Simulation summary

## HfGeN2 (P4/mmm)
MACE-MPA-0 (machine-learned potential) results
energy of formation: -0.51 eV per atom

## AgVLu (Fmm2, No. 42)
revPBE results
remark: doubtful: it includes the strain energy of another functional's geometry
energy of formation: 0.17 eV per atom

## AlB5N3P3 (Amm2, No. 38)
PBEsol+D3 results
remark: doubtful: it includes the strain energy of another functional's geometry
energy of formation: -0.11 eV per atom

## LaTaO4 (P21)
MS2 results
remark: doubtful: it includes the strain energy of another functional's geometry
energy of formation: -3.29 eV per atom

## Pd2ThH2 (P6/mmm, No. 191)
MS2 results
energy of formation: -0.49 eV per atom

## Pb2ScPTe6 (Fm-3m, No. 225)
PBE results
remark: doubtful: it includes the strain energy of another functional's geometry
energy of formation: -0.02 eV per atom

## TaLuO4 (I-4m2, No. 119)
PBE results
energy of formation: -3.24 eV per atom

## GeSe2O6 (P21/c, No. 14)
PBE results
energy of formation: -1.05 eV per atom